Simulation summary

With transition-state theory on rev-vdW-DF2//r2SCAN+rVV10, we obtain for the reaction O-H* + Si2Cl6 → O-Si(SiCl3)Cl2* + HCl at a full inhibitor layer of (dimethylamino)trimethylsilane (bound by SiMe3(NMe2) + H* → SiC3H9* + C2H7N; 2.8 per nm²), less one molecule per cell, on amorphous SiO2 with 4.1 OH per nm² (1.45 nm² cell, gas at 10 Pa) (remark: not checked against measurements; one patch of a glass that a learned potential made; the slab has a lower form; with estimated vibrations) an Arrhenius activation energy of the reaction from the adsorbed state at 400 °C of 1.14 eV, a log10 of the surface reaction rate constant relative to the adsorbed state, k in s⁻¹, T = 400 °C of 3.2, a base-10 logarithm of the reverse rate coefficient in s⁻¹ at 400 °C of 5.2 and a lg of the reactive collision probability at the surface at 400 °C of -11.0. With r2SCAN+rVV10, we obtain for initially bare NiAl(110), after adsorbing 1.1 H per nm² (0.92 nm² cell) a pre-modification mean Bader charge of surface Al that becomes bonded to 1 added H of 1.51 e, a mean QTAIM (Bader) atomic charge of surface Al in the modified surface, 1 added H attached of 1.69 e, a mean Al–Ni back-bond length before modification, for back bonds that stay intact, surface Al bonded to 1 of the added H of 2.508 Å and a ⟨d(Al–Ni)⟩ of the intact back bonds after modification for surface Al bonded to 1 of the added H atoms of 2.488 Å. Calculations on a-InGaZnO (In:Ga:Zn = 3:1:1) with one O atom replaced by F (O site, originally CN = 3 with r(O–In) = 2.03, 2.06, 2.09 Å) with r²SCAN (remark: a learned potential made the glass; not checked against measurements; one site in one model) yield an O-vacancy filling reaction energy vs. ½F2 (q_empty = 0, q_filled = +1, EF at CBM, favorable below zero) of -4.99 eV and an O-vacancy filling reaction energy vs. ½F2 (q_empty = +2, q_filled = +1, EF at CBM, favorable below zero) of -4.48 eV. Calculations on C_O in sapphire (Al2O3) (charge state -1, 1 unpaired electron, free-carrier scattering neglected, defect concentration 1 × 10²⁰ cm⁻³) with r2SCAN + T-matrix and Boltzmann transport (remark: this method missed its lab check on dopants that give free carriers; the defect's scattering is probably a little low; leaves out scattering by the defect's spin or reorientation) yield an average phonon-defect relaxation rate 1/τ at 2 THz, force-constant change only of 0.11 ns⁻¹, an average phonon-defect relaxation rate 1/τ at 3 THz, force-constant change only of 0.56 ns⁻¹, an average phonon-defect relaxation rate 1/τ at 4 THz, force-constant change only of 1.9 ns⁻¹, an average phonon-defect relaxation rate 1/τ at 6 THz, force-constant change only of 23 ns⁻¹, an average phonon-defect relaxation rate 1/τ at 8 THz, force-constant change only of 72 ns⁻¹ and an average phonon-defect relaxation rate 1/τ at 12 THz, force-constant change only of 97 ns⁻¹.